{"formula": "Ba4 Ca1 Zn1", "sg": "P4/mmm", "xc": "r2SCAN meta-GGA", "B0 [GPa]": 12}
{"formula": "Ga1 Na1 Se4 Zn2", "sg": "I4̄2m", "xc": "r2SCAN+rVV10", "E above hull [meV atom⁻¹]": 54, "cohesive energy Ec [eV per atom]": 3.16, "density [g/cm3]": 4.61}